First-principles data

HSEsol gives the (10-10) facet of GaAl2As3 in P63mc, #186 (6.9 Å thick) an ionization potential of 5.75 eV.
r²SCAN predicts that the (110) surface of Ge2STe in P21/m (6.6 Å film) has an ionization potential of 5.23 eV.
r²SCAN+D3(BJ) predicts that a free-standing 2D crystal of Hf2S3Se in P21/m, #11 (N = 2 layers) has an ionization potential of 6.31 eV.
LDA gives the (001) facet of AgGaOS in P21/c, #14 (14.6 Å thick) an ionization potential of 6.28 eV.